Calculated properties

When CsLiZnTe2 (space group I-4m2) is calculated with r²SCAN, the volume is 31.6 Å³ per atom.